DFT results

revTPSS predicts that Mo2Ag2Cu (I4mm) (+0.8% uniaxial strain along [001]) has a DOS within ~0.2 eV of E_F of 0.704 states/eV per atom.

PBEsol predicts that ordered MgSn0.5Si0.5As2 (I-4) has a directionally averaged hole effective mass (harmonic mean) of 0.238 mₑ, a Hill shear modulus of 24.11 GPa, a Hill-averaged Young's modulus of 63.29 GPa, an elastic tensor component C11 of 81.93 GPa and an elastic tensor component C12 of 43.32 GPa.